Calculated properties

With LDA, we obtain for SiTeZr (P4/nmm, tetragonal) (-3% uniaxial strain along [110]) (remark: doubtful) an elastic strain energy of 12.50 meV/atom.